amorphous HfO2 with 6.7 × 10¹⁴ F atoms/cm², MoCl5 adsorbed, surface cell area 1.19 nm²
functional: r2SCAN+rVV10
remark: one patch of a glass that a learned potential made; the slab has a lower form
shortest adsorbate–surface Mo–F distance (Mo of the adsorbate, F of the surface): 2.06 Å
shortest adsorbate–surface Cl–Hf distance (Cl of the adsorbate, Hf of the surface): 2.75 Å
percentage elongation of the most stretched Mo-Cl bond of the adsorbate: 8 %
net Bader charge on the adsorbed molecule: -0.01 e